Calculated properties

r2SCAN ΔSCF gives an Al atom (bonded to 1 O at 1.87 Å and 7 Ti at 2.74 to 3.10 Å; 3.2 Å from the defect's centre; in the electrode's outer plane) at La on Ti's site (0.5 Å outside the electrode's outer plane) in a stack of monoclinic HfO2(001) between Ti3AlC(001) electrodes (remark: atoms' shifts narrowly missed their lab check; one small model of the interface; atoms move off their sites; the stack's own moments are left out) an Al 2p BE (vs. EF, calibrated to one measured line) of 72.43 eV.
DFT (r2SCAN) gives the Hf-vacancy pair (Hf_{Ge}–v_{Ge}) in quartz-type GeO2 (charge 0) (remark: such values missed their lab check) an initial-state O 1s core-level binding energy shift relative to the pristine crystal for an atom 0.9 Å from the defect center of -0.83 eV, an O 1s BE shift vs. the defect-free crystal in the initial-state approximation (single atom 2.5 Å from the defect centre, 3rd highest in value of 3 environments at this distance) of -0.63 eV, an O 1s BE shift vs. defect-free bulk in the initial-state approximation (single atom 2.5 Å from the defect centre, 2nd highest in value of 3 environments at this distance) of -0.54 eV, an initial-state O 1s ΔBE referenced to the defect-free host (1 atom, distance to defect center 2.5 Å, algebraic maximum over 3 nonequivalent sites at that distance) of 3.87 eV, an initial-state Ge 2p core-level binding energy shift relative to the pristine crystal for an atom 2.6 Å from the defect center of -0.27 eV and an initial-state O 1s core-level binding energy shift relative to the pristine crystal for an atom 2.9 Å from the defect center of -1.01 eV.
rev-vdW-DF2 predicts that the decomposition of MoOI3* into MoOI2* and I* over the Mo/Si-terminated (110) facet of MoSi2 in its tetragonal phase has a Mo–I distance in the transition state, breaking bond of 3.82 Å, a magnitude of the imaginary frequency at the transition state in the rigid-slab approximation of 17 1/cm, a q_ads(TS), net Bader charge of -1.08 e and a ZPE difference between transition state and initial state of 0.00 eV.
DFT (r2SCAN) gives interstitial O near the a-ZrO2/a-Al2O3 interface (3.2 Å into the amorphous ZrO2 from interface 2, bonded to 2 O at charge +2, bonded to 3 Zr at charge -2, Fermi level at the VBM of amorphous ZrO2, against O2 molecules) (remark: one site in one model; the defect moves or rebonds away from this site; its depth differs with its charge; not checked against measurements) a ΔEf, charge state -1 of 1.77 eV.
rev-vdW-DF2 gives the reaction PF* → F* + P* on Si-terminated Mo5Si3(110) (remark: this method missed its lab check) an energy barrier for the surface reaction from the adsorbed initial state of 0.18 eV.
hybrid DFT (HSE06) predicts that Cd on Si's site in zinc-blende SiGe (F-43m) (an ordered alloy, charge -1, spin 1/2, about Cs symmetry, nucleus: Ge with 4 Si at 2.40 to 2.41 Å, 3.79 Å from the atom with the most spin, mean of 2 alike) (remark: sensitive to the k-mesh) has a site spin magnetisation (Voronoi-cell integration) of 0.034 electrons, an atomic s spin population ρs (PAW sphere) of 0.002 electrons, a site-projected net spin of p character (PAW sphere) of 0.019 electrons and a d-orbital spin population in the atom's PAW sphere of 0.001 electrons.
r2SCAN ΔSCF on r2SCAN+rVV10 geometries gives a surface O atom (bonded to H and Hf, and to Al of the adsorbate; accepting an H bond from O; 2.0 Å below the adsorbate-free surface's top heavy atom) beside the adsorbed product of the step O-H* + AlMe2(OiPr) → O-AlMe(OiPr)* + CH4 on a-HfO2 with OH coverage of 6.7 nm⁻² (coverage 0.84 per nm²) (remark: its lab check passed, but had no case like this; one small patch, and a learned potential made the glass; the product may have lower forms) an O 1s core ionization energy (relative to the vacuum level of the surface with no adsorbate, calibrated using one experimental peak) of 536.68 eV, an O 1s binding energy shift relative to the substrate peak of 2.33 eV, an O 1s XPS shift due to initial-state effects, measured from the substrate's own peak of 1.08 eV and a screening component of the substrate-referenced oxygen 1s binding-energy shift of 1.25 eV.
r2SCAN+rVV10 gives the reaction Si-H + HCl → Si-Cl + H2 of one molecule with one Si-H bond in hydrogenated amorphous silicon (a-Si:H) containing 10% hydrogen (H12Si108 supercell) (at one 1.5 Å bond picked as typical, with the attacked Si bonded to H at 1.50, Si at 2.33, Si at 2.35 and Si at 2.48 Å, and the leaving H to 1 Si) (remark: this method missed its lab check on reaction energies; a learned potential made the glass; some cells of the glass have a lower form) a ΔG_rxn (25 °C, gas-phase byproduct, each gas at 1 bar) of -0.40 eV, a ΔG_rxn (400 °C, gas-phase byproduct, each gas at 1 bar) of -0.30 eV and a ΔG_rxn (900 °C, gas-phase byproduct, each gas at 1 bar) of -0.20 eV.
DFT (r2SCAN) gives an O atom (bonded to 3 Ga; 3.93 Å from the defect) at an O vacancy (charge +2; the missing O was bonded to 2 Ga and 1 Zn; nearest metals Zn at 1.9 Å, Ga at 1.9 Å, Ga at 3.0 Å, Zn at 3.3 Å and Ga at 3.5 Å) in amorphous Ga-Zn oxide (Ga:Zn = 2:1) (remark: not checked against measurements; a learned potential made the glass; without the cell's charged background, about 0.2 eV higher per unit of positive charge; with the core hole its sign may differ) an initial-state O 1s core-level binding energy shift relative to the O average in the defect-free film of 0.17 eV and an initial-state O 1s core-level shift (CLS) from the same atom's binding energy in the pristine structure of 0.09 eV.
r2SCAN+rVV10//rev-vdW-DF2 gives OH on the hfac-covered Ir(111) surface (1.9 hfac nm⁻²) (1.61 nm² cell, hfac: hexafluoroacetylacetonate) (remark: the same calculation in rev-vdW-DF2 missed its lab check on clean surfaces; the layer rearranges into a higher form than its reference, and a lower one may exist; the clean surface's cell may differ in width) an adsorption energy relative to that on the clean surface (positive = destabilized) of -0.14 eV.
r2SCAN molecular dynamics gives a lattice As atom given an initial recoil energy in As2 Ga1 In1 (CuAu-ordered zinc blende structure, bonded to 2 Ga and 2 In, 144-atom cell at 0 K, kicked along [1 -0.03 0.14], 47° from pointing at a bonded neighbour, on a line that passes 1.8 Å from the Ga atom 4.5 Å ahead, one trajectory after a recoil of 11.9 eV) a recoil atom kinetic energy after 7.1 fs of 11.16 eV, a recoil atom kinetic energy after 9.2 fs of 10.69 eV, a recoil atom kinetic energy after 13.54 fs of 9.52 eV, a recoil atom kinetic energy after 18.17 fs of 8.19 eV, a recoil atom kinetic energy after 28.57 fs of 6.07 eV and a recoil atom kinetic energy after 40.49 fs of 4.78 eV.
ωB97M-V/SMD//B3LYP-D4 predicts that the hydrolysis of the Si–O bond of Si(CH3)(OH)2-OSiH3 (a low-k organosilicate cluster model) in aqueous solution (no further explicit waters, etchant at 1 mol/L, associative path) (remark: this method missed its lab check) has an activation free energy at 25 °C (largest rise from the reactants or any earlier minimum) of 150.6 kJ mol⁻¹ and a log10 of the reaction rate per bond in 1/s from the Eyring equation for pure water at 25 °C of -13.6.